Computed values

- InGa3Al2P6 in R3, +0.5% [1-100] uniaxial strain: DFT-PBEsol unit cell dimension a 6.760 Å, lattice parameter c 19.23 Å, calculated density 3.702 g/cm³, avg. NN distance rNN 2.373 Å, d_min(Ga–first shell) 2.364 Å, distance from gallium to the furthest atom in its first coordination sphere 2.394 Å
- Mg2SnGeO6 in R3: DFT-PBE unit cell dimension a 5.181 Å, lattice parameter c 14.04 Å, calculated density 5.130 g/cm³, avg. NN distance rNN 1.977 Å
- Hf3VO8 in C2/m, +3% [010] uniaxial strain: DFT-PBEsol unit cell dimension a 9.360 Å, b lattice parameter 6.465 Å, lattice parameter c 4.709 Å, calculated density 8.326 g/cm³, avg. NN distance rNN 1.996 Å, d_min(Hf–first shell) 2.040 Å
- CsCl-type lithium auride, (111)-plane biaxial strain: +1%: DFT-r2SCAN (remark: doubtful) unit cell dimension a 3.094 Å, avg. NN distance rNN 2.651 Å, d_min(Li–first shell) 2.651 Å, distance from lithium to the furthest atom in its first coordination sphere 2.689 Å